Simulation summary

| Formula | Space group | System | Theory | Remark | Electron effective mass [electron masses] |
|---|---|---|---|---|---|
| NaBiTi$_2$O$_6$ | P4mm | - | GLLB-SC | doubtful | 1.00 |
| In$_2$NBr | R3m | 2 GPa | PBEsol | - | 0.29 |
| CuAu-ordered AlInAs$_2$ | - | (001) in-plane biaxial strain of +2.4%, no out-of-plane cell relaxation | PBE | - | 0.04 |
| W$_2$Mo$_2$Te$_5$SSe$_2$ | Cm | -2.4% (100) biaxial strain | r²SCAN+rVV10 | doubtful | 0.47 |